{"formula": "a parallel bilayer of BN in Ab Ab stacking", "case": "under a vertical pressure of 8 GPa, sites lettered from the bottom, anions in capitals", "xc": "LDA", "remark": "not checked against measurements", "energy (enthalpy) relative to Ab Bc stacking [meV per unit cell]": 102.81, "interlayer distance between facing atomic planes [Å]": 3.102}